ωB97M-V/SMD//B3LYP-D4 predicts that the Si–Si bond-breaking reaction in H2O solution between the NH2O⁻ anion and a corner Si(OH)-Si unit of the H-saturated Si10 cage representing a silicon (111) facet (associative pathway, 3 additional explicit waters, etchant concentration 1 mol/L) (remark: this method missed its lab check) has a gas-phase electronic energy term in the Gibbs free energy barrier ΔG‡ at 25 °C of 45.7 kJ mol⁻¹, an implicit solvation term in ΔG‡ (25 °C) of 3.7 kJ mol⁻¹, a ZPE correction to the activation free energy at 25 °C of -12.4 kJ mol⁻¹, a thermal enthalpy term in the activation free energy at 25 °C of -0.4 kJ mol⁻¹ and a −TΔS‡ at 25 °C of 2.1 kJ mol⁻¹.

ωB97M-V/SMD//B3LYP-D4 predicts that oxidation by aqueous ClO⁻ of the Si–H bond in silicon modeled as a Si(SiH3)(OH)2–H cluster (reactants plus 3 explicit H2O, etchant conc. 1 M, multistep oxidative route) (remark: this method missed its lab check; only the oxidant's O transfer was searched, and its Cl transfer may be much faster) has a gas-phase electronic energy term in the Gibbs free energy barrier ΔG‡ at 25 °C of -76.2 kJ mol⁻¹, an implicit solvation term in ΔG‡ (25 °C) of 69.9 kJ mol⁻¹, a ZPE correction to the activation free energy at 25 °C of 13.4 kJ mol⁻¹, a thermal enthalpy term in the activation free energy at 25 °C of -4.6 kJ mol⁻¹ and a −TΔS‡ at 25 °C of 64.5 kJ mol⁻¹.

ωB97M-V/SMD//B3LYP-D4 predicts that the aqueous cleavage of the Si-N bond of Si(NHSiH3)2(NH2)-NH2 (a cluster model of silicon nitride) by F⁻ with NH4⁺ (3 further explicit waters, etchant at 1 mol/L, its parts already together, associative path) (remark: this method missed its lab check; ωB97M-V's Si-N barriers are far below those from measured etch rates) has a gas-phase electronic energy term in the Gibbs free energy barrier ΔG‡ at 25 °C of -36.3 kJ mol⁻¹, an implicit solvation term in ΔG‡ (25 °C) of 14.8 kJ mol⁻¹, a ZPE correction to the activation free energy at 25 °C of 10.3 kJ mol⁻¹, a thermal enthalpy term in the activation free energy at 25 °C of 0.5 kJ mol⁻¹ and a −TΔS‡ at 25 °C of 52.9 kJ mol⁻¹.

ωB97M-V/SMD//B3LYP-D4 gives aqueous-phase Si–Cl bond cleavage by H2O in a Si(SiH3)3–Cl cluster representing silicon after halogen etching (extra explicit H2O: 6, medium: pure water, mechanism: direct with no adduct) (remark: this method missed its lab check) a gas-phase electronic energy term in the Gibbs free energy barrier ΔG‡ at 25 °C of 57.3 kJ mol⁻¹, an implicit solvation term in ΔG‡ (25 °C) of -75.1 kJ mol⁻¹, a ZPE correction to the activation free energy at 25 °C of 1.5 kJ mol⁻¹, a thermal enthalpy term in the activation free energy at 25 °C of 0.2 kJ mol⁻¹ and a −TΔS‡ at 25 °C of 47.8 kJ mol⁻¹.

ωB97M-V/SMD//B3LYP-D4 predicts that the aqueous oxidation of the Ge-Si bond of Ge(OH)-Si at a corner of a ten-atom cage cut from silicon and capped with H, as on a (111) face, with Si elsewhere (a cluster model of SiGe) by HO2⁻ (reactants plus 3 explicit H2O, etchant conc. 1 M, multistep oxidative route) (remark: this method missed its lab check; ωB97M-V's barriers for Ge and SiGe are far above those from measured etch rates) has a gas-phase electronic energy term in the Gibbs free energy barrier ΔG‡ at 25 °C of 31.8 kJ mol⁻¹, an implicit solvation term in ΔG‡ (25 °C) of -0.1 kJ mol⁻¹, a ZPE correction to the activation free energy at 25 °C of -3.6 kJ mol⁻¹, a thermal enthalpy term in the activation free energy at 25 °C of -1.1 kJ mol⁻¹ and a −TΔS‡ at 25 °C of 3.4 kJ mol⁻¹.

ωB97M-V/SMD//B3LYP-D4 gives the cleavage of the V–O bond by H2O2 (O–O bond retained) in water for the VO(OH)2-OVO(OH)2 cluster model of V2O5 (with 3 extra explicit water molecules and 1 M etchant, route where the new group first attaches to the metal) (remark: this method missed its lab check; the metal has fewer neighbors than in many solids, so may react far more easily than its film; the metal may hold too few waters; ωB97M-V's barriers on metals are below measured ones; forms with a further bridge, which can be much lower, were left out) a gas-phase electronic energy term in the Gibbs free energy barrier ΔG‡ at 25 °C of -24.9 kJ mol⁻¹, an implicit solvation term in ΔG‡ (25 °C) of 3.7 kJ mol⁻¹, a ZPE correction to the activation free energy at 25 °C of 9.3 kJ mol⁻¹, a thermal enthalpy term in the activation free energy at 25 °C of -1.3 kJ mol⁻¹ and a −TΔS‡ at 25 °C of 55.6 kJ mol⁻¹.

ωB97M-V/SMD//B3LYP-D4 predicts that F⁻-induced rupture of the Si–Si bond in the model silicon cluster SiH(SiH3)(OH)-SiH3 in water with NH4⁺ present (3 extra explicit H2O, [preassociated etchant] = 1 M, associative mechanism) (remark: this method missed its lab check) has a gas-phase electronic energy term in the Gibbs free energy barrier ΔG‡ at 25 °C of -19.2 kJ mol⁻¹, an implicit solvation term in ΔG‡ (25 °C) of 16.4 kJ mol⁻¹, a ZPE correction to the activation free energy at 25 °C of 7.4 kJ mol⁻¹, a thermal enthalpy term in the activation free energy at 25 °C of -0.7 kJ mol⁻¹ and a −TΔS‡ at 25 °C of 55.7 kJ mol⁻¹.

ωB97M-V/SMD//B3LYP-D4 predicts that the aqueous cleavage of the Si-P bond of SiH2(OH)-PH2 (a cluster model of phosphorus-doped silicon) by HF with H3O⁺ (3 extra explicit H2O, [preassociated etchant] = 1 M, associative mechanism) (remark: this method missed its lab check) has a gas-phase electronic energy term in the Gibbs free energy barrier ΔG‡ at 25 °C of -31.0 kJ mol⁻¹, an implicit solvation term in ΔG‡ (25 °C) of 23.0 kJ mol⁻¹, a ZPE correction to the activation free energy at 25 °C of 9.0 kJ mol⁻¹, a thermal enthalpy term in the activation free energy at 25 °C of -0.9 kJ mol⁻¹ and a −TΔS‡ at 25 °C of 52.3 kJ mol⁻¹.

ωB97M-V/SMD//B3LYP-D4 gives the aqueous-phase reaction of OH⁻ with Ge(GeH3)(OH)2-GeH3 (Ge cluster model) that breaks the Ge-Ge bond (associative pathway, 6 additional explicit waters, etchant concentration 1 mol/L) (remark: this method missed its lab check; ωB97M-V's barriers for Ge and SiGe are far above those from measured etch rates) a gas-phase electronic energy term in the Gibbs free energy barrier ΔG‡ at 25 °C of -58.9 kJ mol⁻¹, an implicit solvation term in ΔG‡ (25 °C) of 70.2 kJ mol⁻¹, a ZPE correction to the activation free energy at 25 °C of -0.9 kJ mol⁻¹, a thermal enthalpy term in the activation free energy at 25 °C of -0.8 kJ mol⁻¹ and a −TΔS‡ at 25 °C of 56.2 kJ mol⁻¹.

ωB97M-V/SMD//B3LYP-D4 predicts that the cleavage of the Si–O bond in Si(OH)3-OH by aqueous HF2⁻ (associative pathway, 4 additional explicit waters, etchant concentration 1 mol/L) (remark: this method missed its lab check) has a gas-phase electronic energy term in the Gibbs free energy barrier ΔG‡ at 25 °C of -83.2 kJ mol⁻¹, an implicit solvation term in ΔG‡ (25 °C) of 62.9 kJ mol⁻¹, a ZPE correction to the activation free energy at 25 °C of 14.4 kJ mol⁻¹, a thermal enthalpy term in the activation free energy at 25 °C of -3.7 kJ mol⁻¹ and a −TΔS‡ at 25 °C of 58.3 kJ mol⁻¹.

ωB97M-V/SMD//B3LYP-D4 gives the oxidation of the Si-Si linkage in SiH(SiH3)2-SiH3 (a molecular model of silicon) in aqueous media with H2O2 as the oxidant (multistep oxidation, 1 extra explicit water, 1 M etchant) (remark: this method missed its lab check) a gas-phase electronic energy term in the Gibbs free energy barrier ΔG‡ at 25 °C of 116.5 kJ mol⁻¹, an implicit solvation term in ΔG‡ (25 °C) of -34.0 kJ mol⁻¹, a ZPE correction to the activation free energy at 25 °C of 5.9 kJ mol⁻¹, a thermal enthalpy term in the activation free energy at 25 °C of -2.6 kJ mol⁻¹ and a −TΔS‡ at 25 °C of 53.2 kJ mol⁻¹.

ωB97M-V/SMD//B3LYP-D4 gives the rupture of the Si–N linkage upon H2F3⁻ attack on Si(NHSiH3)2(NH2)–NHSiH3 (a molecular model of silicon nitride) in aqueous media (associative pathway, 3 additional explicit waters, etchant concentration 1 mol/L) (remark: this method missed its lab check; probably overstates the barrier, as another protonated group would leave first; ωB97M-V's Si-N barriers are far below those from measured etch rates) a gas-phase electronic energy term in the Gibbs free energy barrier ΔG‡ at 25 °C of 43.7 kJ mol⁻¹, an implicit solvation term in ΔG‡ (25 °C) of 2.9 kJ mol⁻¹, a ZPE correction to the activation free energy at 25 °C of -2.7 kJ mol⁻¹, a thermal enthalpy term in the activation free energy at 25 °C of 1.7 kJ mol⁻¹ and a −TΔS‡ at 25 °C of -5.6 kJ mol⁻¹.

ωB97M-V/SMD//B3LYP-D4 predicts that hydrolytic cleavage of the scandium–nitrogen bond of the ScN model compound ScF2(H2O)-NHSc(OH)2(H2O) by H3O⁺ in aqueous acid (1 M etchant, +3 explicit H2O, hydrolytic cleavage) (remark: this method missed its lab check; the metal has fewer neighbors than in many solids, so may react far more easily than its film; the metal may hold too few waters; ωB97M-V's barriers on metals are below measured ones; forms with a further bridge, which can be much lower, were left out) has a gas-phase electronic energy term in the Gibbs free energy barrier ΔG‡ at 25 °C of 47.4 kJ mol⁻¹, an implicit solvation term in ΔG‡ (25 °C) of 12.4 kJ mol⁻¹, a ZPE correction to the activation free energy at 25 °C of -4.9 kJ mol⁻¹, a thermal enthalpy term in the activation free energy at 25 °C of -4.4 kJ mol⁻¹ and a −TΔS‡ at 25 °C of 9.9 kJ mol⁻¹.

ωB97M-V/SMD//B3LYP-D4 gives Si(NHSiH3)2(OH)-NHSiH3 + HO2⁻ (O-O intact) in aqueous solution, Si-N bond cleavage (silicon nitride cluster model) (associative pathway, 3 additional explicit waters, etchant concentration 1 mol/L) (remark: this method missed its lab check; ωB97M-V's Si-N barriers are far below those from measured etch rates) a gas-phase electronic energy term in the Gibbs free energy barrier ΔG‡ at 25 °C of 68.1 kJ mol⁻¹, an implicit solvation term in ΔG‡ (25 °C) of -16.8 kJ mol⁻¹, a ZPE correction to the activation free energy at 25 °C of -4.7 kJ mol⁻¹, a thermal enthalpy term in the activation free energy at 25 °C of -3.9 kJ mol⁻¹ and a −TΔS‡ at 25 °C of 11.7 kJ mol⁻¹.

ωB97M-V/SMD//B3LYP-D4 predicts that the aqueous cleavage of the Si-O bond of Si(OSiH3)2Cl-OSiH3 (a cluster model of SiO2) by acid hydrolysis with H3O⁺ (3 further explicit waters, etchant at 1 mol/L, associative path) (remark: this method missed its lab check; a lower path may exist; probably too high, as the hydronium must stay beside the bond) has a gas-phase electronic energy term in the Gibbs free energy barrier ΔG‡ at 25 °C of 33.7 kJ mol⁻¹ and an implicit solvation term in ΔG‡ (25 °C) of 11.7 kJ mol⁻¹.

ωB97M-V/SMD//B3LYP-D4 predicts that aqueous-phase Si–H bond breaking induced by OH⁻ in the SiH(GeH3)F–H cluster representing SiGe (associative pathway, 3 additional explicit waters, etchant concentration 1 mol/L) (remark: this method missed its lab check; rough, as its top isn't a saddle) has a gas-phase electronic energy term in the Gibbs free energy barrier ΔG‡ at 25 °C of 64.8 kJ mol⁻¹, an implicit solvation term in ΔG‡ (25 °C) of 3.3 kJ mol⁻¹, a ZPE correction to the activation free energy at 25 °C of -19.3 kJ mol⁻¹, a thermal enthalpy term in the activation free energy at 25 °C of 0.9 kJ mol⁻¹ and a −TΔS‡ at 25 °C of -5.1 kJ mol⁻¹.